DFT results

formula & symmetry & case & theory & remark & result \\
\hline
Ni2CuSn & Pmmn & - & r²SCAN & - & mass density 9.597 g/cm³; mean NN distance 2.547 Å; lattice parameter a 4.296 Å; unit cell dimension b 5.435 Å; cell length c 4.441 Å; minimum distance from Sn to any other atom 2.586 Å \\
NiPdGe2 & P21/m & - & HSE06 & - & volume per atom 14.3 Å³/atom \\
C6H10Cl4N4Sn & P-1 & at 1.5 GPa & DD-RSH-CAM & - & calculated direct band gap 3.672 eV \\
tetragonal NiPd$_{3}$ & P4/nmm & - & EAM (force field) & - & second-order elastic constant C$_{44}$ 74.05 GPa; Voigt-Reuss-Hill Poisson ratio ν$_{VRH}$ 0.371; speed of sound (longitudinal, polycrystalline) 4.599 km s⁻¹; transverse acoustic velocity v$_{T}$ in polycrystalline form 2.081 km s⁻¹; elastic Debye temperature θ$_{D}$ 290.6 K \\
tetragonal CoSnF$_{6}$ & I4/m & AFM, alternating (101) planes & PBEsol & doubtful: the cells may differ in a second way, such as a distortion that only some of them made, so their differences needn't come from the stated change & calculated bandgap energy 0.50 eV \\
GeSiC3 & R3m & - & LDA & - & calculated bandgap energy 0.00 eV \\
cubic Sr$_{2}$ZrTaO$_{6}$ & Fm$\bar{3}$m & - & HSE06 & - & formation energy from the elements -3.14 eV atom⁻¹ \\
orthorhombic AgC$_{6}$F$_{5}$ & Cmcm & sheared by +3.38% between the [001] and [100] axes & evGW@r²SCAN & - & calculated bandgap energy 5.86 eV \\
cubic BaAlBr$_{6}$ & Fm$\bar{3}$m & - & r²SCAN & - & volume per atom 45.3 Å³/atom \\
rhombohedral Ge$_{3}$Si$_{3}$N$_{8}$ & R3 & +3% [0001] uniaxial strain & r²SCAN & doubtful & directionally averaged hole effective mass (harmonic mean) 1.329 mₑ \\
orthorhombic Ba$_{4}$NiAgO$_{8}$ & Cmmm & -1% [100] uniaxial strain & r²SCAN & - & calculated bandgap energy 0.00 eV \\
tetragonal Zr$_{2}$TaCu$_{3}$ & P4/mmm & - & PBEsol & - & lowest optical phonon frequency at Γ (imaginary shown as negative) 77.53 1/cm \\
tetragonal Co$_{2}$PtNi$_{2}$Al$_{5}$ & P4mm & - & r²SCAN & - & volume per atom 12.1 Å³/atom \\
tetragonal Mg$_{2}$CuGaSe$_{4}$ & I$\bar{4}$ & - & MS-B86bl & - & calculated bandgap energy 1.23 eV \\
triclinic RbB$_{3}$S$_{5}$ & P1 & - & PET-OMat-S (machine-learned potential) & without LO-TO splitting & highest Γ-point phonon frequency 943 1/cm \\
monoclinic Nb$_{2}$Pt$_{2}$S$_{6}$TeSe & Cm & - & PBEsol & - & N(E) within ~0.4 eV of E$_{F}$ 0.390 states/eV per atom \\
orthorhombic SiS$_{2}$ & - & -1% [001] uniaxial strain & LC-ωPBE & - & calculated direct band gap 9.749 eV \\
orthorhombic Hf$_{3}$Zr$_{2}$TiAu$_{6}$ & Cmm2 & - & PET-MAD-S 1.6 (machine-learned potential) & - & incompressibility 126 GPa \\
hexagonal ScCo$_{2}$C & P6$_{2}$22 & - & rMS-RPBEl & doubtful: it includes the strain energy of another functional's geometry & formation energy from the elements -0.28 eV atom⁻¹ \\
orthorhombic TiNiSi$_{3}$ & Cmmm & - & MACE-MPA-0 (machine-learned potential) & without LO-TO splitting & highest Γ-point phonon frequency 507 1/cm \\
L12 Fe$_{3}$Ga & Pm$\bar{3}$m & - & LDA & - & calculated bandgap energy 0.00 eV \\
rhombohedral Sb2Te3 & R-3m & +1.2% shear strain between [11-20] and [1-100] & GW (G0W0 from HSE06) & - & calculated direct band gap 0.368 eV \\
Ti4Co3Ni & Amm2 & - & HSE06 & - & N(E) within ~0.2 eV of E$_{F}$ 0.407 states/eV per atom \\
SrGa2P2 & P63/mmc & on the lattice of SrAl2P2 & r²SCAN & - & calculated bandgap energy 0.48 eV \\